Simulation summary

| crystal | symmetry | theory | calculated direct–fundamental bandgap difference (TASK) [eV] |
|---|---|---|---|
| wurtz-stannite Cu₂MnSiS₄ | - | TASK | 0.04 |
| stannite Cu₂ZnSiS₄ | - | TASK | 0.00 |
| KMgP | P4/nmm | TASK | 0.04 |
| Rb₂GeS₃ | C2/m, monoclinic | TASK | 0.06 |
| Au₂S₃ | Fdd2, orthorhombic | TASK | 0.19 |
| 2H-CuAlO2 | P63/mmc | TASK | 0.57 |
| Mg2GeS4 | I-4 | TASK | 0.06 |
| Be₃Si₉B₃₆C | R3m, rhombohedral | TASK | 0.21 |
| Zn₂OSe | I4̄2d, tetragonal | TASK | 0.00 |
| MgCd₃S₄ | P4̄3m, cubic | TASK | 0.00 |
| Y3InS6 | R3 | TASK | 0.19 |
| CdCN2 | R-3m | TASK | 0.59 |